Calculated properties

[PET-OMat-S (machine-learned potential)] Zn-Sn compound Zn8Sn (#139): E_f = 0.1 eV/atom
[r²SCAN] platinum zinc silicide Pt2ZnSi (#11): E_f = -0.6 eV/atom
[MACE-MPA-0 (machine-learned potential)] NbSi4C5 (#160): E_f = -0.1 eV/atom
[GGA-PBEsol] RbClF6 (#166): E_f = -1.3 eV/atom
[HSE] Pd-Zn compound PdZn4 (#71) (remark: doubtful: it relaxed to a cell whose proportions differ from the given one's by over 8%): E_f = -0.3 eV/atom
[r²SCAN] Mg2SiSe4 (#227): E_f = -0.9 eV/atom
[LDA] niobium nickel oxide Nb3NiO8 (#8) (remark: doubtful: it includes the strain energy of another functional's geometry): E_f = -2.6 eV/atom
[GGA-PBEsol] Fe-Co-Ni compound Fe5CoNi (#8): E_f = 0.0 eV/atom
[r²SCAN-L] Ta3Ir3Ge2Si (P-62m) (remark: doubtful: it includes the strain energy of another functional's geometry): E_f = -0.4 eV/atom
[HSE] hafnium nickel germanide HfNi6Ge6 (#191): E_f = -0.4 eV/atom
[PET-MAD-S 1.6 (machine-learned potential)] Nb2Ta2SiC2 (#160), R3m ordering, 21% unlike pairs: E_f = -0.6 eV/atom
[OFR2] strontium magnesium platinum silicide SrMgPt2Si2 (#164) (remark: doubtful: it includes the strain energy of another functional's geometry): E_f = -0.9 eV/atom
[mBEEF] PdPtNiGa (P4/nmm) (remark: doubtful: it includes the strain energy of another functional's geometry): E_f = -0.5 eV/atom
[GGA-PBEsol] holmium cobalt boride HoCo3B2 (#191): E_f = -0.5 eV/atom
[optB88-vdW] Ag-Pd-Zn compound AgPd2Zn (#123), optimized from a Cmmm geometry: E_f = -0.3 eV/atom
[GGA-PBEsol] LuCu2Ni2In (P-4m2): E_f = -0.3 eV/atom
[MACE-MPA-0 (machine-learned potential)] YHfPt2 (P4/mmm): E_f = -1.1 eV/atom
[MACE-MPA-0 (machine-learned potential)] LuInGe2O7 (#12): E_f = -2.3 eV/atom
[GGA-PBEsol] Pb2CdSSe2 (I4mm): E_f = -0.5 eV/atom
[HSE] La6C2SnSb (#225): E_f = -0.6 eV/atom
[r²SCAN] copper molybdenum selenide CuMoSe4 (#2), P-1 ordering, 67% unlike pairs: E_f = -0.2 eV/atom
[GGA-PBEsol] Sn2CdPbTeSe3 (#69): E_f = -0.4 eV/atom
[SevenNet-0 (machine-learned potential)] Sc6Sn2O (P-3m1): E_f = -1.1 eV/atom
[WC] Hf4InC3 (P63/mmc) (remark: doubtful: it includes the strain energy of another functional's geometry): E_f = -1.0 eV/atom